Computed values

RhPt5Sn2 (I4mm); r2SCAN meta-GGA; average volume per atom: 16 Å3/atom
InAlSiSe4 (I222); DD-RSH-CAM with spin-orbit coupling; theoretical smallest vertical gap relative to the band gap E<sub>g</sub>, both from DD-RSH-CAM: 0.30 eV
(001)-oriented tetragonal BiClO surface; HSE06, with the vacuum from r2SCAN+rVV10; HSE06 depth of the valence band maximum below the vacuum level: 8.19 eV; HSE06 electron affinity: 4.62 eV
(010)-oriented S-phase Al<sub>2</sub>CuMg surface; RPBE (remark: on (010), nearest to Al); RPBE energy barrier for dissociative chemisorption of N<sub>2</sub>(g): 1.38 eV; RPBE energy barrier for N<sub>2</sub> dissociation from the molecularly adsorbed state: 1.45 eV; E<sub>TS</sub> for N<sub>2</sub> dissociation in RPBE: 1.38 eV; E<sub>ads</sub>(dissociated N<sub>2</sub>, adjacent fragments, RPBE): 0.68 eV
BiO<sub>3</sub>Y (#129); r2SCAN+D4; average volume per atom: 16 Å3/atom
Br<sub>6</sub>In<sub>2</sub>Zr (#128); vdW-DF-cx; theoretical E<sub>gap</sub>: 2.1 eV
Co<sub>5</sub>Ge<sub>2</sub>Mn (#123); r2SCAN meta-GGA; theoretical E<sub>gap</sub>: 0.0 eV
CoNaS<sub>2</sub> (#164); DFT (PBE); ρ: 3.69 g/cm3; energy relative to competing phases: -21 meV atom⁻¹; cohesive energy (E<sub>coh</sub>): 3.75 eV per atom
threefold-coordinated F adjacent to Sr in polar HfO<sub>2</sub> at Δμ(O) = −2 eV; VASP (PBEsol, Makov-Payne); first-electron thermal trap depth below the CBM: -0.307 eV; optical detrapping energy of the first captured electron: 0.672 eV; E<sub>binding</sub>: 0.940 eV
(100)-oriented K<sub>2</sub>Li<sub>5</sub>Pt<sub>10</sub> surface (#38); DFT (PBE); vacuum work function: 1.5 eV
Bi<sub>2</sub>MoO<sub>6</sub> (#41); r2SCAN meta-GGA; net spin moment: 0.0 Bohr magnetons per atom
CaPd<sub>3</sub> (#139); r2SCAN meta-GGA; net spin moment: 0.0 Bohr magnetons per atom